Calculated properties

Crystal  Space group  Case  Method  Result
Ca2Cu2In  Immm  -  r²SCAN  D(E) averaged from about 0.2 eV below to about 0.2 eV above E<sub>F</sub> 0.395 states/eV per atom; direction-averaged ω<sub>p</sub> 4.320 eV; directionally averaged resistivity–mean free path product 18.65 10⁻¹⁶ Ω m²
NiIrW<sub>2</sub>  No. 25  -  r2SCAN+SOC  D(E) averaged from about 0.2 eV below to about 0.2 eV above E<sub>F</sub> 0.623 states/eV per atom; mean Fermi velocity ⟨v<sub>F</sub>⟩ 4.222 10⁵ m/s
CuPdLa<sub>2</sub>  No. 38  -  LDA  D(E) averaged from about 0.2 eV below to about 0.2 eV above E<sub>F</sub> 1.025 states/eV per atom; mean Fermi velocity ⟨v<sub>F</sub>⟩ 2.870 10⁵ m/s
Ru<sub>3</sub>WTa<sub>4</sub>  No. 139  -  HSEsol  D(E) averaged from about 0.2 eV below to about 0.2 eV above E<sub>F</sub> 0.560 states/eV per atom
SrTiPt2Ga  I-4m2  -1% biaxial strain in the (001) plane  LAK  D(E) averaged from about 0.2 eV below to about 0.2 eV above E<sub>F</sub> 0.897 states/eV per atom; strain energy per atom 1.891 meV per atom; average in-plane stress (tensile positive) -1.465 GPa
MnBaAs  No. 129  -  PBEsol+SOC  D(E) averaged from about 0.2 eV below to about 0.2 eV above E<sub>F</sub> 0.652 states/eV per atom; max. atomic spin moment m<sub>s</sub> 1.900 Bohr magnetons; largest magnitude of the atomic orbital moment μ<sub>L</sub> 0.027 Bohr magnetons
Cu<sub>3</sub>AsSe<sub>3</sub>S  No. 160  -  r²SCAN  D(E) averaged from about 0.2 eV below to about 0.2 eV above E<sub>F</sub> 0.357 states/eV per atom
V<sub>2</sub>HfSiC<sub>4</sub>  No. 156  lattice parameters set to HfCr<sub>2</sub>SiC<sub>4</sub> values  PBEsol  D(E) averaged from about 0.2 eV below to about 0.2 eV above E<sub>F</sub> 0.609 states/eV per atom
AlYSi  No. 189  -  PBEsol  D(E) averaged from about 0.2 eV below to about 0.2 eV above E<sub>F</sub> 0.317 states/eV per atom
InIr<sub>5</sub>  No. 189  lattice parameters set to Pt<sub>5</sub>In values  PBEsol  D(E) averaged from about 0.2 eV below to about 0.2 eV above E<sub>F</sub> 0.945 states/eV per atom; direction-averaged ω<sub>p</sub> 3.759 eV; free-carrier plasma energy in the ab plane 3.122 eV; intraband plasma frequency ω<sub>p</sub> (E ∥ c) 4.784 eV; directionally averaged resistivity–mean free path product 12.76 10⁻¹⁶ Ω m²; in-plane ρλ product 17.22 10⁻¹⁶ Ω m²
Ru<sub>2</sub>YSiP  No. 107  -  LDA  D(E) averaged from about 0.2 eV below to about 0.2 eV above E<sub>F</sub> 0.340 states/eV per atom
ZrPt2S2Te4  P3m1  -  optPBE-vdW  D(E) averaged from about 0.2 eV below to about 0.2 eV above E<sub>F</sub> 0.448 states/eV per atom
AlGa<sub>3</sub>NSb<sub>3</sub>  No. 25  -  rev-vdW-DF2  D(E) averaged from about 0.2 eV below to about 0.2 eV above E<sub>F</sub> 0.228 states/eV per atom
InAuSb<sub>2</sub>  No. 99  -  HISS+SOC  D(E) averaged from about 0.2 eV below to about 0.2 eV above E<sub>F</sub> 0.339 states/eV per atom
CdAuBaGe<sub>2</sub>  No. 119  -  SCAN+rVV10  D(E) averaged from about 0.2 eV below to about 0.2 eV above E<sub>F</sub> 0.265 states/eV per atom
VPd5  Cmmm  -  LAK  D(E) averaged from about 0.2 eV below to about 0.2 eV above E<sub>F</sub> 0.903 states/eV per atom; spin polarization around the Fermi energy 44.75 %; max. atomic spin moment m<sub>s</sub> 1.641 Bohr magnetons